compound	method	G-modulus [GPa]	Young's modulus of elasticity [GPa]
langasite-type Ba3Fe3NbSi2O14	r2SCAN+U	39	103